HSE06 run on hexagonal La2O3 [P-3m1], Hf on La's site next to a vacancy of O, charge -2, spin 3/2, on the O site with 4 La at a mean 2.39 Å, about C3v symmetry (remark: the ground state is unsure) finished: net spin on all the Hf atoms = 0.23 electrons, net spin on all the La atoms = 1.82 electrons, net spin on all the O atoms = 0.94 electrons
PBEsol run on a single Nb adatom at a B step (with a triangular microfacet) of Cu(111) (remark: the adatom is metastable, as it's lower once it enters or rearranges the surface; functionals disagree on its spin) finished: energy at the step's foot relative to the terrace = -1.178 eV
HSE06-D3(BJ)//r²SCAN+rVV10 with a CCSD(T) cluster correction run on low-cristobalite SiO2(101) carrying 4.9 single (Q³) SiOH groups per 100 Å², reaction O-SiH2(NEt2)* + N2H4 → O-SiH2(NHNH2)* + HNEt2 (co-reactant's ligand exchange; following O-H* + SiH2(NEt2)2 → O-SiH2(NEt2)* + HNEt2; the grafted Si is bonded to one O of the surface), 1.63 nm² cell (remark: r2SCAN+rVV10 missed its lab check on barriers; a higher saddle may lie on the way) finished: activation barrier (from the adsorbed state) = 0.91 eV, transition-state energy (relative to the separated reactants) = 0.04 eV, overall barrier (largest rise from any state to a later one, desorption included) = 1.02 eV
r²SCAN+rVV10 with HSE06 band edges run on In4AsP3 [P-43m], Pd_i center, an ordered alloy (remark: a lower state may be missing) finished: zero phonon line (electron capture at charge +1) = 0.94 eV
r²SCAN run on an O vacancy near the interface of amorphous Y2O3 on amorphous SiO2, 4.3 Å into the amorphous SiO2 from interface 1, at a site bonded to 2 Si (remark: one site in one model; not converged with the cell's size; the same calculation in HSE06 missed its lab check) finished: effective correlation energy U (charge +1) = -1.96 eV
r²SCAN run on wurtzite GaN [P63mc], S on N's site next to interstitial F, charge 0, Cs symmetry, local vibrational mode: the 3rd highest of 7, mostly of atoms other than the defect's F, in a phonon gap (remark: its lab check passed, but had no case like this) finished: harmonic wavenumber = 524 cm-1
r²SCAN run on Ir [Fm-3m], S off-centre on a vacant Ir site, 108-site supercell finished: Bader charge of S = -0.17 e, shortest S-Ir distance = 2.36 Å, displacement of S off the lattice site = 0.60 Å, coordination number of S = 4, relaxation volume = 2.2 Å³, lowest principal value of the elastic dipole tensor = 4.5 eV
r²SCAN run on amorphous In2O3, O atom (bonded to 3 In; 2.56 Å from the defect) at an O vacancy holding two H (charge 0; as two H on metals; the missing O was bonded to 4 In; nearest metals In at 2.1 Å, In at 2.2 Å, In at 2.4 Å, In at 2.9 Å and In at 3.9 Å) (remark: not checked against measurements; a learned potential made the glass; with the core hole its sign may differ) finished: initial-state O 1s binding-energy shift (relative to its element's mean in the defect-free film) = -0.15 eV, initial-state O 1s binding-energy shift (relative to the same atom without the defect) = -0.14 eV
r²SCAN run on Si at the Σ5 (310)/[001] symmetric tilt GB in body-centred cubic Ta, one solute atom per 1.04 nm² (remark: only its sign was checked against measurements; the host has moments that may be an artifact; the cut leaves faces that lie above the crystal's plain ones) finished: Rice-Wang change in the work of separation per solute atom (negative if embrittling) (solute at its most stable site on either fracture surface) = -0.72 eV, change in the work of separation per area (solute at its most stable site on either fracture surface) = -0.11 J/m²
HSE06 run on zinc-blende GaP [F-43m], As on Ga's site, charge -1, spin 1/2, about C3v symmetry, nucleus: P with 4 Ga at 2.35 to 2.36 Å, 5.39 Å from the atom with the most spin, mean of 3 alike (remark: the isotropic part lacks core polarization) finished: isotropic ³¹P hyperfine coupling a = 49.5 MHz, axial ³¹P hyperfine coupling b (A∥ = a + 2b) = 3.16 MHz
B2GP-PLYP-D3(BJ)//ωB97X-D3(BJ) run on gas-phase dissociation SeMe(NHtBu) → SeMe + NHtBu (remark: not checked against measurements) finished: bond dissociation energy at 0 K = 2.27 eV
r²SCAN run on amorphous oxide with a metal composition of In:Ga:Zn = 10:1:1, O atom (bonded to 3 In and 1 Ga; 2.95 Å from the defect) at an O vacancy holding one H (charge +1; as H on metal; the missing O was bonded to 3 In and 1 Ga; nearest metals Ga at 1.8 Å, In at 2.2 Å, In at 2.5 Å, In at 2.8 Å and In at 3.6 Å) (remark: such values missed their lab check; a learned potential made the glass; the structure isn't a minimum in HSE06) finished: quadrupole coupling C_Q of ¹⁷O = -2.73 MHz, field-gradient asymmetry η = 0.11
r²SCAN run on Pd2Al3 [P-3m1], free-standing 0.42 nm thick (11-20) film, 2 atomic layers, 300 K, current along [0001] (remark: not checked against measurements) finished: ballistic conductance per width (Fermi level shifted by -0.2 eV) = 5.26 G₀/nm, ballistic conductance per width (Fermi level shifted by -0.1 eV) = 5.58 G₀/nm, ballistic conductance per width (Fermi level shifted by +0.1 eV) = 4.70 G₀/nm, ballistic conductance per width (Fermi level shifted by +0.2 eV) = 4.13 G₀/nm
r²SCAN run on HfZrO4 [Pc], Y on Zr's site next to Y on Zr's site, polar orthorhombic phase, Hf and Zr in alternate (001) planes, charge 0 (remark: such values missed their lab check, which had only other elements) finished: initial-state Hf 4f binding-energy shift from the perfect crystal (one atom 3.1 Å from the defect's centre) = -0.34 eV
binary-encounter-Bethe (BEB) theory on G0W0 levels//ωB97X-D3(BJ) run on gaseous InCl2(OEt), name: dichloro(ethoxo)indium (remark: not checked against measurements) finished: electron-impact ionization rate coefficient (Maxwellian electrons, kT = 2 eV) = 3e-16 m³/s, electron-impact ionization rate coefficient (Maxwellian electrons, kT = 3 eV) = 2.9e-15 m³/s, electron-impact ionization rate coefficient (Maxwellian electrons, kT = 5 eV) = 2.1e-14 m³/s, electron-impact ionization rate coefficient (Maxwellian electrons, kT = 10 eV) = 1.2e-13 m³/s
r²SCAN+rVV10 run on vitreous Ga2O3, one Ne atom, at one cell's bottleneck, in a ring of 4 Ga and 4 O atoms, centred 2.03 Å from the nearest atom of the undisturbed glass, closest contact Ne to O 2.20 Å, at the transition state (remark: a learned potential made the glass) finished: harmonic wavenumber of the guest with the glass held still (highest mode) = 420 cm-1, harmonic wavenumber of the guest with the glass held still (2nd highest mode) = 400 cm-1
B3LYP-D4/C-PCM with no outer waters run on aqueous [Rh(SO4)(H2O)5]⁺, octahedral, singlet, ligand bound by 1 sulfuryl O; ligand, in any protonation state: sulfate finished: O-H bond length of the most positive H = 0.975 Å, zero-point energy = 388.3 kJ/mol, coordination number of Rh = 6
RPBE//rev-vdW-DF2 run on MoOCl4(a) → MoOCl3(a) + Cl(a) on Si-terminated Mo3Si(110) predosed to a coverage of 14.8 H atoms/nm², 1.35 nm² cell (remark: the saddle has no imaginary mode on a rigid slab; the layer rearranges into a higher form than its reference, and a lower one may exist; any barrier to entering the layer is left out) finished: energy of the transition state relative to the gas-phase reactant = -0.96 eV
transition-state theory on r²SCAN+rVV10 with PBEsol's prefactor run on lone Sn ad-atom on Rh(111) (remark: this method missed its lab check on barriers; the slab's magnetism may be an artefact) finished: rate per path of hopping in the easiest direction (25 °C) = 8e+09 s⁻¹, rate per path of hopping in the easiest direction (100 °C) = 2.3e+10 s⁻¹
PBEsol + defect scattering theory run on NiAl [Pm-3m], F at a vacancy of Ni near Ni on Al's site (remark: not checked against measurements; another form has nearly the same energy) finished: residual resistivity in the dilute limit = 13.9 μΩ cm per at.%
ωB97X-D3(BJ) run on gas-phase ligand-exchange intermediate (reactants Al(C2H5)2F + Zn(C2H5)2, products Al(C2H5)3 + Zn(C2H5)F), singlet, with both the old and the new bonds, off the path finished: entropy at 298 K and 1 bar relative to the separated reactants = -196.1 J/(mol K), total Hirshfeld charge on the first reactant's atoms = -0.20 e
HISS run on Si on Ga's site with added H near the interface of pseudomorphic Al0.25Ga0.75N on GaN(0001), 3.6 Å into the GaN from interface 1, the Ga face, (0001), of GaN against Al0.25Ga0.75N (remark: one site in one model; the passivant doesn't stay bonded at the defect; the same calculation in HSE06 missed its lab check) finished: transition level above valence band of GaN (+2/0) = 2.84 eV
PBEsol ΔSCF on r²SCAN+rVV10 geometries run on bare monoclinic HfO2(-111), Cl atom (bonded to 2 Hf of the surface) of reacted SiMe2Cl2 (split into C2H6ClSi (on Hf and O) and Cl (on Hf)), coverage 0.76 per nm² (remark: not checked against measurements; other products may be lower) finished: core-level Cl 2p3/2 binding-energy shift (relative to Cl bonded to Si in gaseous SiMe2Cl2) = -2.18 eV
rev-vdW-DF2//r²SCAN+rVV10 run on initially bare TiN(100), after adsorbing 11.2 I per nm², reaction I(g) → I(surface), 0.71 nm² cell (remark: not checked against measurements; a rebuilt layer, which a real surface needn't reach) finished: mean reaction energy (from zero up to this coverage) = -1.96 eV